r²SCAN gives 6H-SiC(000-1) covered by Rh2Sn an interface energy of 0.76 J/m².